Computed values

Formula; System; Theory; Remark; Result
gaseous CuCl(SMe2); name: chloro(dimethyl sulfide)copper; CCSD(T)//ωB97X-D3(BJ); not checked against measurements; "vertical ionization energy 9.27 eV; adiabatic ionization energy 9.13 eV; adiabatic electron affinity (the anion is rearranged) 0.95 eV; anion vertical detachment energy (the anion is rearranged) 3.09 eV"
gaseous ZnCl(NSi2H6); name: chloro(disilylamido)zinc; ωB97M-V//ωB97X-D3(BJ); not checked against measurements; "vertical ionization energy 9.69 eV; adiabatic ionization energy 9.16 eV; adiabatic electron affinity 1.03 eV; anion vertical detachment energy 2.44 eV"
gaseous RuF(OH); name: fluoro(hydroxo)ruthenium; r²SCAN-D4//ωB97X-D3(BJ); not checked against measurements; "vertical ionization energy 9.60 eV; vertical electron affinity 1.54 eV"
gaseous GeH2(CF3); name: dihydrido(trifluoromethyl)germanium; r²SCAN-D4//ωB97X-D3(BJ); not checked against measurements; "vertical ionization energy 9.40 eV; adiabatic ionization energy 8.50 eV; vertical electron affinity 1.58 eV; adiabatic electron affinity 2.36 eV; anion vertical detachment energy 2.96 eV"
gaseous Si(vinyl); name: vinylsilicon; ωB97M-V//ωB97X-D3(BJ); not checked against measurements; "vertical ionization energy 6.83 eV; adiabatic ionization energy 6.57 eV; vertical electron affinity 0.93 eV; adiabatic electron affinity 0.97 eV; anion vertical detachment energy 1.00 eV"
gaseous CrOCl4; name: tetrachlorooxochromium; B2GP-PLYP-D3(BJ)//ωB97X-D3(BJ); "not checked against measurements; the double hybrid and the other functionals disagree"; vertical ionization energy 8.55 eV
gaseous AlH(NMe2)2; name: bis(dimethylamido)hydridoaluminium; r²SCAN-D4//ωB97X-D3(BJ); this method's mean absolute error is over its lab check's limit; vertical ionization energy 7.36 eV
gaseous TeCl(SMe); name: chloro(methanethiolato)tellurium; r²SCAN-D4//ωB97X-D3(BJ); not checked against measurements; "vertical ionization energy 8.36 eV; adiabatic ionization energy 8.14 eV; vertical electron affinity 0.61 eV; adiabatic electron affinity 1.96 eV; anion vertical detachment energy 3.03 eV"
gaseous Nb(vinyl)F4; name: tetrafluoro(vinyl)niobium; PBE0-D3(BJ)//ωB97X-D3(BJ); not checked against measurements; "vertical ionization energy 11.03 eV; adiabatic ionization energy 9.64 eV; vertical electron affinity 1.09 eV; adiabatic electron affinity 1.72 eV; anion vertical detachment energy 2.26 eV"
gaseous GeH2(NH3); name: amminedihydridogermanium; PBE0-D3(BJ)//ωB97X-D3(BJ); not checked against measurements; "vertical ionization energy 7.84 eV; adiabatic ionization energy 7.26 eV; adiabatic electron affinity (the anion is in loosely held pieces) 0.43 eV; anion vertical detachment energy (the anion is in loosely held pieces) 1.37 eV"
gaseous Mo(EtCp)2H; name: bis(ethylcyclopentadienyl)hydridomolybdenum; r²SCAN-D4//ωB97X-D3(BJ); not checked against measurements; "vertical ionization energy 5.94 eV; vertical electron affinity 0.46 eV; adiabatic electron affinity 0.66 eV; anion vertical detachment energy 0.72 eV"
gaseous Se(NMe2)2; name: bis(dimethylamido)selenium; r²SCAN-D4//ωB97X-D3(BJ); not checked against measurements; "vertical ionization energy 7.56 eV; adiabatic ionization energy 6.99 eV"
gaseous GeH2(OMe)2; name: dimethoxygermane; ωB97M-V//ωB97X-D3(BJ); not checked against measurements; "vertical ionization energy 10.25 eV; adiabatic ionization energy 9.47 eV"
gaseous SbHCl2; name: dichlorohydridoantimony; ωB97M-V//ωB97X-D3(BJ); not checked against measurements; "vertical ionization energy 10.18 eV; adiabatic ionization energy (the cation is rearranged) 9.07 eV; vertical electron affinity 0.26 eV; adiabatic electron affinity 1.83 eV; anion vertical detachment energy 3.61 eV"
gaseous FeH2; name: iron dihydride; CCSD(T)//ωB97X-D3(BJ); not checked against measurements; "vertical ionization energy 10.03 eV; adiabatic ionization energy (the cation is rearranged) 7.95 eV; vertical electron affinity 0.89 eV; adiabatic electron affinity 0.87 eV; anion vertical detachment energy 0.89 eV"
gaseous ScCl2; name: scandium dichloride; r²SCAN-D4//ωB97X-D3(BJ); not checked against measurements; "vertical ionization energy 7.58 eV; adiabatic ionization energy 6.94 eV; adiabatic electron affinity 1.44 eV"